DFT results

We ran HSE06 without dispersion (on r²SCAN+rVV10's structures) on GeAs2Te4 (R-3m) (scheme: MBD-FI, parts: layers) and found that its HSE06 interlayer binding energy without van der Waals correction is -0.2 meV/Å^2.
We ran HSE06 without dispersion (on r²SCAN+D4's structures) on Hg2O4Si (Fddd, orthorhombic) (scheme: MBD-FI, parts: layers) and found that its HSE06 interlayer binding energy without van der Waals correction is 21.3 meV/Å^2.
When SbSe2 (C2/m, monoclinic) (scheme: MBD-FI, parts: layers) is calculated with HSE06 without dispersion (on r²SCAN+D4's structures), the HSE06 interlayer binding energy without van der Waals correction is 2.0 meV/Å^2.
We ran HSE06 without dispersion (on r²SCAN+rVV10's structures) on Bi2Se6Sn3 (R-3m, rhombohedral) (scheme: MBD-FI, parts: layers) and found that its HSE06 interlayer binding energy without van der Waals correction is -1.3 meV/Å^2.
We ran HSE06 without dispersion (on r²SCAN+rVV10's structures) on Mg2Ga2Se3S2 (P-3m1) (scheme: MBD-FI, parts: layers) and found that its HSE06 interlayer binding energy without van der Waals correction is -1.6 meV/Å^2.
We ran HSE06 without dispersion (on r²SCAN's structures) on BiInSe3 (R3m, rhombohedral) (scheme: MBD-FI, parts: layers) and found that its HSE06 interlayer binding energy without van der Waals correction is 0.9 meV/Å^2.
We ran HSE06 without dispersion (on r²SCAN+rVV10's structures) on CO3Tl2 (C2/m, monoclinic) (scheme: MBD-FI, parts: layers) and found that its HSE06 interlayer binding energy without van der Waals correction is -1.8 meV/Å^2.
We ran HSE06 without dispersion (on r²SCAN+rVV10's structures) on SnGeSe2 (Pmc21) (scheme: MBD-FI, parts: layers) and found that its HSE06 interlayer binding energy without van der Waals correction is 11.5 meV/Å^2.